| Formula | Functional | log10 of the rate constant of the forward reaction in s⁻¹ at 200 °C | log10 of the rate constant of the forward reaction in s⁻¹ at 300 °C | log10 of the rate constant of the forward reaction in s⁻¹ at 400 °C | log10 of the reverse rate constant in s⁻¹ at 300 °C, per site at unit coverages |
|---|---|---|---|---|---|
| cyclo[CH(O)CH2CH2CHCHCH]* + * → cyclo[CH(O)CH2CHCHCHCH]* + H* over Mo(110) | harmonic transition-state theory on RPBE//rev-vdW-DF2 | 11.0 | 11.4 | 11.6 | 7.0 |